r2SCAN run on Zn3Ni2IrZr3 (P-62m, #189), (10-10) facet, 18.3 Å thin film finished: density of states within about 0.2 eV of the Fermi level = 0.716 states/eV per atom
MS2 run on GaMg2 (P6_3/mmc, #194), (0001) facet, 21.6 Å thin film finished: surface energy = 0.6 J/m²
MS1 run on Al7Cu (P1, #1) finished: density of states within about 0.4 eV of the Fermi level = 0.341 states/eV per atom
PBEsol run on Ru3V2Ge2 (R3m, #160), (11-20) facet, 6.2 Å thin film finished: density of states within about 0.2 eV of the Fermi level = 0.845 states/eV per atom
LDA run on LiNi2P2 (I4/mmm), neutral Ni vacancy, 25-atom cell, from the pure elements (remark: doubtful: it includes the strain energy of another functional's geometry) finished: formation energy = 1.6 eV
PET-OMat-S (machine-learned potential) run on Ni8Ti3Zr (Immm, #71) (remark: doubtful: the cell and its end members may not have kept one structure) finished: energy of mixing from TiNi2 and ZrNi2 in the I4/mmm structure = 11.67 meV/atom
r2SCAN run on Pd4Te (P-421c), (110) surface, 15.2 Å film finished: mean distance to the nearest neighbour = 2.619 Å, distance between the film's outermost nuclei = 13.66 Å, shortest distance between two atoms = 2.569 Å
HISS+SOC run on AlGaSb2 (I-42d, #122), (1 1 0) facet, 13.0 Å thin film finished: electron affinity = 3.9 eV
HSE06 run on Mo5Se8Te2 (Cm, #8), nanosheet, 1 layer thick finished: calculated band gap = 1.9 eV
r²SCAN+rVV10 run on InNiO3 (Pnma) finished: magnetic moment = 0.2 μB per atom
HISS run on In3Ga2P3Sb2 (Cm) finished: calculated band gap = 1.0 eV
HSE06 run on Cu3Si2 (R-3m), (0001) surface, 9.8 Å film finished: calculated band gap = 0.0 eV
optB88-vdW run on Cd2HgTe3 (Cc), (010) surface, 20.7 Å film finished: ionization energy = 5.2 eV
LDA run on CuAuBa2 (Pmc2_1, #26), neutral Cu vacancy (VCu), simulation box of 32 atoms finished: density of states within about 0.4 eV of the Fermi level = 0.649 states/eV per atom
rVV10 run on Cd2SnBr6 (C2/m) finished: calculated widest gap near the Fermi level = 1.828 eV, calculated gap between filled and empty levels = 1.828 eV
MS-B86bl run on CuPt2Hf, (100)-cut slab, approximately 8 Å in thickness, {110}-oriented with respect to the parent tetragonal axes finished: density of states within about 0.2 eV of the Fermi level = 0.836 states/eV per atom